TaPt₂Se₃Te₃ (space group Cm), at 4 GPa by rVV10 -> density of electronic states g(E) within roughly 0.2 eV on either side of the Fermi level 0.511 states/eV per atom
tantalum ditelluride (space group R3m), at 6 GPa by HSE06+D3(BJ) -> density of electronic states g(E) within roughly 0.2 eV on either side of the Fermi level 0.613 states/eV per atom, ⟨v_F⟩ 3.861 10⁵ m/s, shear modulus (VRH average) 58.37 GPa, modulus of elasticity (Hill average) 144.5 GPa, C11 175.4 GPa, C12 59.37 GPa
In7Te (space group Fm-3m) by DFT (r2SCAN) (remark: doubtful: the k-mesh, or the interpolation on it, may be too coarse) -> density of electronic states g(E) within roughly 0.2 eV on either side of the Fermi level 0.347 states/eV per atom
BaMgZn₅P₂ (space group P4/mmm) by DFT (r2SCAN) (remark: doubtful) -> density of electronic states g(E) within roughly 0.2 eV on either side of the Fermi level 0.310 states/eV per atom
Co2Ag (space group I4/mcm), on the lattice of Co2Cu by hybrid DFT (HSE06) -> density of electronic states g(E) within roughly 0.2 eV on either side of the Fermi level 0.279 states/eV per atom, spin polarization near the Fermi level -27.42 %, largest local spin magnetic moment μ_spin 2.002 μB
HfTa₂Te₆ (space group C2/m) by vdW-DF2 -> density of electronic states g(E) within roughly 0.2 eV on either side of the Fermi level 0.595 states/eV per atom
Zr₂GaB (space group R-3m), +0.5% biaxial strain in the (11-20) plane by hybrid DFT (HSE06) -> density of electronic states g(E) within roughly 0.2 eV on either side of the Fermi level 0.405 states/eV per atom, ⟨v_F⟩ 5.138 10⁵ m/s
vanadium digermanide (space group Fddd) by OFR2 -> density of electronic states g(E) within roughly 0.2 eV on either side of the Fermi level 0.671 states/eV per atom
UWN₄ (space group P4/mmm) by revTPSS -> density of electronic states g(E) within roughly 0.2 eV on either side of the Fermi level 0.387 states/eV per atom
HfTe (space group P4/nmm), +3.6% biaxial strain in the (001) plane by HISS -> density of electronic states g(E) within roughly 0.2 eV on either side of the Fermi level 0.503 states/eV per atom, ⟨v_F⟩ 3.005 10⁵ m/s
Ta₂Nb₂CrN₅ (space group P-6m2) by DFT (r2SCAN) -> density of electronic states g(E) within roughly 0.2 eV on either side of the Fermi level 0.246 states/eV per atom, spin polarization near the Fermi level 68.31 %, largest local spin magnetic moment μ_spin 1.218 μB
MnPt₃Pd (space group Imm2) by DFT (LDA) (remark: not the ground state) -> density of electronic states g(E) within roughly 0.2 eV on either side of the Fermi level 1.457 states/eV per atom, spin polarization near the Fermi level 19.81 %, largest local spin magnetic moment μ_spin 3.303 μB
PbGeAs2 (space group I-42d), on the lattice of CdGeAs2 by WC -> density of electronic states g(E) within roughly 0.2 eV on either side of the Fermi level 0.449 states/eV per atom
CuSn₂Te₃ (space group Immm) by DFT (PBEsol) -> density of electronic states g(E) within roughly 0.2 eV on either side of the Fermi level 0.389 states/eV per atom
Ag₄In₃ (space group I4/mmm), at 20 GPa by DFT (PBEsol) -> density of electronic states g(E) within roughly 0.2 eV on either side of the Fermi level 0.253 states/eV per atom
Sc₆AlSn (space group P4/mmm) by DFT (LDA) -> density of electronic states g(E) within roughly 0.2 eV on either side of the Fermi level 1.698 states/eV per atom